Q: What does PBE give for Cd5HgSTe5 (space group Cm) (remark: doubtful: it includes the strain energy of another functional's geometry)?
A: The energy of formation is -0.42 eV per atom.

Task: estimate the PBE result for orthorhombic CaCuOS (space group Cmcm).
Answer: energy of formation -1.35 eV per atom

Q: What does PBEsol give for tetragonal MgTe3 (space group P-42_1m) (-1% biaxial strain in the (001) plane)?
A: The lattice constant a is 7.694 Å, the lattice constant c is 4.382 Å, the density is 5.212 g/cm³, the mean distance to the nearest neighbour is 2.838 Å, the shortest distance from Mg to its first shell of neighbours is 2.833 Å and the longest distance from Mg to its first shell of neighbours is 2.833 Å.

Task: estimate the PBEsol result for Li2TaAsO6 (space group R3) (remark: doubtful).
Answer: hole mass (harmonic mean over directions) 2.019 m_e

Q: What does rev-vdW-DF2 give for orthorhombic BaPbSn2O6 (space group Amm2) (-0.8% biaxial strain in the (001) plane)?
A: The calculated band gap is 0.94 eV.

Q: What does PBEsol give for zircon-type scandium phosphate (space group I4_1/amd) (+1% biaxial strain in the (001) plane, other dimensions held)?
A: The hole mass (harmonic mean over directions) is 2.455 m_e, the energy relative to the unstrained cell is 1.662 meV/atom and the mean in-plane stress, positive in tension is 3.077 GPa.

Task: estimate the LDA result for monoclinic vanadium(V) oxyfluoride (space group P2_1/c) (-0.75% biaxial strain in the (010) plane).
Answer: hole mass (harmonic mean over directions) 5.927 m_e

Task: estimate the LDA result for GaS (space group R-3m) (-2% uniaxial strain along [1-100]).
Answer: energy relative to the unstrained cell 2.778 meV/atom and uniaxial stress, positive in tension -2.145 GPa